First-principles data

We ran DFT (r2SCAN) on hexagonal Zr2WRe3 intermetallic in P63/mmc, no. 194 and found that its shear modulus G is 69 GPa and its Young modulus is 190 GPa.

When zircon-type GdVO4(110) with a hexagonal GaN(10-10) overlayer is calculated with r2SCAN+rVV10 with HSE06 band edges (remark: 4f levels left out), the valence band lineup (GaN measured from GdVO4) is 1.41 eV and the conduction band lineup (GaN measured from GdVO4) is 0.154 eV.

When c-BN(100) on tetragonal RbAlF4(001) is calculated with r2SCAN+rVV10, the interfacial work of separation is 0.317 J/m², the d_min (film–substrate) is 3.07 angstrom and the interfacial dipole is 0.858 eV.

We ran r2SCAN+rVV10 with HSE06 band edges on tetragonal CdZnTe2(112) [zincblende (110)] with a zinc-blende ZnTe(110) overlayer and found that its valence band lineup (ZnTe measured from CdZnTe2) is 0.00481 eV and its conduction band lineup (ZnTe measured from CdZnTe2) is 0.509 eV.

We ran r2SCAN+rVV10 with HSE06 band edges on P-3m1 MgBr2(0001) on Fm-3m LiF(100) and found that its valence band lineup (MgBr2 measured from LiF) is 1.44 eV and its conduction band lineup (MgBr2 measured from LiF) is -4.95 eV.

When the Y3Si5/Si(110) interface is calculated with r2SCAN with HSE06 band edges (remark: this method failed a lab check: a barrier's change on adding atoms), the electron injection barrier is 0.417 eV and the hole injection barrier is 0.702 eV.

When cubic CaSe(100) covered by hexagonal Tm(0001) is calculated with r2SCAN+rVV10 with HSE06 band edges (remark: this method failed a lab check: a barrier's change between two metals on one substrate; 4f levels left out), the electron injection barrier is 0.191 eV and the hole injection barrier is 2.66 eV.

When the (111) surface plane of cubic Ti6IrGa intermetallic in Pm-3, no. 200 is calculated with DFT (PBEsol), the surface energy γ is 2.18 J/m².

We ran r2SCAN+rVV10 on tetragonal Sr4P2O(001) on tetragonal SnO2(100) and found that its interfacial work of separation is 1.28 J/m², its d_min (film–substrate) is 2.27 angstrom and its interfacial dipole is -2.98 eV.

We ran r2SCAN+rVV10 on cubic GaP(110) on γ-Bi2MoO6(120), coincidence cell 2 and found that its interfacial work of separation is 0.632 J/m², its d_min (film–substrate) is 1.57 angstrom and its interfacial dipole is -0.499 eV.

When an amorphous SiO2–HfO2 dielectric stack incorporating a layer of Rb–Y–O with cation fractions of 75% Rb and 25% Y is calculated with DFT (r2SCAN) (remark: a learned potential made the glass), the ΔVth is -1.67 V, the thickness increment Δt is 2.80 angstrom and the relative energy per cation (crystalline oxide = 0) is -1.46 eV.

When triclinic W9Re intermetallic in P-1, no. 2 is calculated with DFT (r2SCAN), the total magnetic moment per atom is 0.00 μB per atom.

When orthorhombic tantalum molybdenum boride (Ta3Mo2B2) in Cmmm, no. 65 is calculated with DFT (r2SCAN), the total magnetic moment per atom is 0.00 μB per atom.

We ran r2SCAN+rVV10 with HSE06 band edges on cubic RbF(100) covered by cubic TiN(100) (remark: this method failed a lab check: a barrier's change between two metals on one substrate) and found that its electron injection barrier is 1.17 eV and its hole injection barrier is 6.57 eV.

When cubic CsCl(110) on tetragonal Bi2O2Te(103) is calculated with r2SCAN+rVV10, the interfacial work of separation is 0.392 J/m², the d_min (film–substrate) is 3.14 angstrom and the interfacial dipole is -0.998 eV.

When rhombohedral AlF3(11-20) with a zinc-blende ZnTe(110) overlayer is calculated with r2SCAN+rVV10 with HSE06 band edges, the valence band lineup (ZnTe measured from AlF3) is 7.16 eV and the conduction band lineup (ZnTe measured from AlF3) is -1.55 eV.

When a vertical MoS2/ZrS2 heterostructure of monolayers is calculated with HSE06 with r2SCAN's spin-orbit shift, the calculated bandgap of ZrS2 is 1.98 eV and the calculated bandgap of MoS2 is 2.07 eV.

When rock-salt NaI(100) on sillenite Bi12GeO20(100) is calculated with r2SCAN+rVV10, the interfacial work of separation is 0.521 J/m², the d_min (film–substrate) is 2.28 angstrom and the interfacial dipole is 0.459 eV.

When Fm-3m NaCl(100) on I-42d AgGaTe2(103), fit 2 is calculated with r2SCAN+rVV10 with HSE06 band edges, the valence band lineup (NaCl measured from AgGaTe2) is -2.79 eV and the conduction band lineup (NaCl measured from AgGaTe2) is 2.83 eV.

We ran DFT (r2SCAN) on hexagonal hafnium niobium sulfide (HfNb2S3) in P-62m, no. 189 and found that its bulk modulus B0 is 177 GPa.

When P42/mnm MgF2(100) on P-4m2 HgCdTe2(001) [zincblende (100)] is calculated with r2SCAN+rVV10, the interfacial work of separation is 0.313 J/m², the d_min (film–substrate) is 3.01 angstrom and the interfacial dipole is 0.452 eV.

We ran r2SCAN+rVV10 on hexagonal zirconium rhenium aluminum silicide (Zr6Re6AlSi5) in P-62m, no. 189 (partner: Zn(0001)) and found that its interfacial adhesion work W_adh with Zn(0001) at the r²SCAN+rVV10 level is 3.63 J/m² and its adhesion-to-cohesion ratio for contact with zinc (0001) at the r²SCAN-rVV10 level is 3.05.

We ran r2SCAN+rVV10 with HSE06 band edges on Pnma MoO3(100) on P-421m BaS3(100) and found that its valence band lineup (MoO3 measured from BaS3) is -2.81 eV and its conduction band lineup (MoO3 measured from BaS3) is -2.06 eV.

We ran r2SCAN+rVV10 with HSE06 band edges on orthorhombic Sr2Nb2O7(010) with an orthorhombic SrHfO3(001) overlayer and found that its valence band lineup (SrHfO3 measured from Sr2Nb2O7) is 0.280 eV and its conduction band lineup (SrHfO3 measured from Sr2Nb2O7) is 1.97 eV.